| Formula | Space group | System | Method | Remark | Result |
|---|---|---|---|---|---|
| SnN2H4F2 | C2/m | at T = 300 K | r²SCAN+rVV10 | - | lattice thermal conductivity 7.5 W/(m K); lattice thermal conductivity in 100 nm grains 5.6 W/(m K); lattice thermal diffusivity 3.2 mm²/s; heat capacity weighted anharmonic linewidth percent of frequency 2.0 |
| film of Al0.7Nb0.3O1.8 on WS2 monolayer | - | - | r²SCAN with hybrid band edges | a learned potential made the glass; this method failed its lab check | electron barrier 0.901 eV |
| strontium magnesium nickel hydride (SrMgNiH4) | P213 | V(H), Wyckoff position 4a (0.93, 0.93, 0.93) | DD-RSH-CAM | further charges may be stable | transition level above valence band (+1/0) 1.45 eV; transition level below conduction band (+1/0) 1.74 eV |
| wurtzite cuprous iodide | P63mc | - | DFT (r2SCAN) | signs depend on the cell's orientation | second-harmonic coefficient (d33) -0.94 pm/V |
| Ca4MgIr | C2/c | - | DFT (r2SCAN) | - | quadrupole coupling size (Ir) 650 MHz; highest NQR line (Ir) 328 MHz |
| ordered Cs1.5Rb0.5OsO4 | P-3m1 | - | DFT (r2SCAN) | - | quadrupole coupling size (Os) 43.3 MHz; highest NQR line (Os) 21.7 MHz |
| potassium lead iridium oxide (K3PbIrO6) | R-3c | - | r²SCAN shifted to the HSE06 gap | - | direct absorption at 589 nm 13 per μm |
| Bi3InS6 | R3m | electrons | HSE06 + SOC | - | highest power factor over relaxation time (300 K) 2.8 ×10¹⁰ W/(m K² s); highest power factor over relaxation time (600 K) 5.5 ×10¹⁰ W/(m K² s); highest power factor over relaxation time (900 K) 8.5 ×10¹⁰ W/(m K² s) |
| ordered Hg0.2Cd0.8S | R3m | - | HSE06 + SOC | - | undoped Seebeck coefficient (a, 900 K) -557 μV/K; undoped Seebeck coefficient (c, 900 K) -830 μV/K |
| Cr2Rh9Cu | P4/mmm | - | r²SCAN + SOC | - | orbital moments (spins along c, Cr) 0.016 μB; orbital moments (spins along a, Cr) 0.014 μB |
| CaBi2Se4 | R-3m | holes | HSE06 + SOC | - | Seebeck coefficient at 600 K (doping 1e+21 per cm³) 49 μV/K |
| bixbyite In2O3 | Ia-3 | B on O's site | r²SCAN with HSE06 band edges | further charges may be stable | transition level above valence band (+3/+2) 2.37 eV; transition level below conduction band (+3/+2) 0.23 eV; transition level above valence band (+2/+1) 2.50 eV; transition level below conduction band (+2/+1) 0.10 eV; transition level above valence band (+1/0) 2.57 eV |
| ZnFe2Cl8 | C2/m | - | r²SCAN + SOC | - | orbital moments (spins along b, Fe) 0.032 μB; orbital moments (spins along [−0.18 0 1], Fe) 0.031 μB |
| Bi4Se3S3 | Pmc21 | Mn on Bi's site, site 2b at 0.5 0.42 0.97, in the growth that favours it most | r²SCAN+rVV10 with HSE06 band edges | - | formation energy with Fermi level at valence band top (charge +3) -0.42 eV |
| Fe6RhPd5 | Immm | - | r²SCAN + SOC | - | magnetic anisotropy constant 0.81 MJ/m³; magnetic anisotropy energy 0.14 meV per magnetic atom; magnetic anisotropy field 1.3 T; magnetic hardness parameter 0.66; bound on the energy product 468 kJ/m³ |
| Pt-Cu-Au compound Pt2CuAu8 | C2/m | - | DFT (r2SCAN) | - | field gradient Vzz (Pt) 2.81 ×10²¹ V/m²; field gradient's asymmetry (Pt) 0.59 |
| 8H-carborundum | - | - | DFT (r2SCAN) | - | largest Pockels coefficient 0.39 pm/V; largest n3r 6.84 pm/V; largest n3r over the permittivity along the field 0.68 pm/V |
| silver manganese fluoride (Ag5Mn2F12) | C2/m | - | r²SCAN+U shifted to the HSE06 gap | - | direct absorption at 589 nm 10 per μm |
| Pd3Au4Zn2 | Immm | 197Au Mössbauer spectrum | DFT (r2SCAN) | - | quadrupole splitting (Au) -0.65 mm/s; field gradient Vzz (Au) -5.59 ×10²¹ V/m²; field gradient's asymmetry (Au) 0.76 |
| Ba-Pt-Ag-Zn compound Ba3Pt2Ag2Zn4 | P-3m1 | - | DFT (r2SCAN) | - | field gradient Vzz (Pt) 18.5 ×10²¹ V/m²; field gradient's asymmetry (Pt) 0.00 |
| amorphous As7Se65Te28 | - | - | r²SCAN with HSE06's shift | - | theoretical Tauc gap 1.128 eV; refractive index at 1550 nm 3.112 |
| aluminum bismuth phosphide (Al2BiP) | I-42d | - | r²SCAN and r²SCAN+rVV10 | signs depend on the cell's orientation | Pockels coefficient (r41) 0.89 pm/V; Pockels coefficient (r63) 0.64 pm/V |
| La-Co-Au compound La4CoAu | C2/c | - | DFT (r2SCAN) | - | field gradient Vzz (Au) 4.39 ×10²¹ V/m²; field gradient's asymmetry (Au) 0.84 |
| europium germanide (EuGe3) | P63/mmc | - | r²SCAN+U | - | Curie Weiss temperature -41 K |